Calculations on *NH2NH → *NHNH + *H over Mo(110) with RPBE//rev-vdW-DF2 (remark: not checked against measurements) yield a reaction energy E_rxn, non-interacting separate adsorbates of -0.65 eV. Calculations on the etch step *Ga + *OH + HI(g) → *Ga-I + H2O(g) (HI turning OH into H2O) on GaAs(110), with one OH on each top Ga and one H on each top As (in-plane supercell area: 1.35 nm2) with RPBE//r2SCAN+rVV10 (remark: not checked against measurements; the surface is metastable, as it has a lower form) yield a ΔE_rxn (separated reactants → separated products) of -0.78 eV, a reaction energy with products still adsorbed, relative to the separated reactants of -0.95 eV and a product desorption energy of 0.16 eV. Calculations on *CH3CH2CH2CH3 → *CH3CH2CH2CH2 + *H over Ru(10-11) with RPBE//rev-vdW-DF2 (remark: not checked against measurements) yield a reaction energy E_rxn, non-interacting separate adsorbates of -0.07 eV. Calculations on the reaction O-SiH2(NHtBu)* + NH3 → O-SiH2(NH2)* + tBuNH2 (co-reactant's ligand exchange; following O-H* + SiH2(NHtBu)2 → O-SiH2(NHtBu)* + tBuNH2; the grafted Si is bonded to one O of the surface) on α-cristobalite SiO2(101) surface with a single-silanol density of 4.9 nm⁻² (1.63 nm² simulation cell) with r2SCAN+rVV10 (remark: not checked against measurements; the by-product is still bonded) yield an energy change from separated reactants to products still adsorbed on the surface of -0.02 eV and a desorption energy of the gaseous product of 0.44 eV. Calculations on the reaction HF* → F* + H* on Si/Ti-terminated C54-TiSi2(131) (axes a < b < c) with optB88-vdW//rev-vdW-DF2 (remark: not checked against measurements) yield a reaction energy E_rxn, non-interacting separate adsorbates of -1.51 eV. Calculations on the etch step (*Si)2(*SiH)SiF + HF(g) + H2O(g) → (*Si)2SiF2 + *SiH2 + H2O(g) (HF breaking the Si-Si dimer bond, with H2O as the proton's relay; doped with P; P in place of a subsurface Si, two bonds from the site) on Si(100)-(2×1), with one H on each dimer atom (1.18 nm² cell) with RPBE//r2SCAN+rVV10 (remark: not checked against measurements; a state is metallic, and so sensitive to the k-mesh; for very heavy doping, and the dopant's effect is uncertain by about 0.1 eV) yield a ΔE (separated reactants → separated products) of -0.80 eV, a relative energy of the adsorbed product state (separated reactants = 0) of -0.79 eV and a desorption energy of the gas-phase product of -0.01 eV. Calculations on the reaction cyclo[CH2CH2CH2CH2CH2]* → cyclo[CH2CH2CH2CH2CH]* + H* on Rh(211) with r2SCAN+rVV10//rev-vdW-DF2 (remark: not checked against measurements; the slab's lower magnetic state isn't used) yield a reaction energy E_rxn, non-interacting separate adsorbates of -0.57 eV. Calculations on the reaction O-[C6H15Si]* + MoO2Cl2 → O-MoOCl2(O[C6H15Si])* at a full inhibitor layer of butyl(dimethylamino)dimethylsilane (bound by SiMe2(nBu)(NMe2) + H* → SiC6H15* + C2H7N; 2.7 per nm²), less one molecule per cell, on a-Al2O3 with a surface OH coverage of 7.2 per nm² (1.11 nm² periodic slab model) with HSE06-D3(BJ)//r2SCAN+rVV10 (remark: not checked against measurements; one patch of a glass that a learned potential made; the reference layer relaxed to a lower form; the slab has a lower form) yield an adsorbed-product state energy with respect to the isolated reactants of -1.36 eV.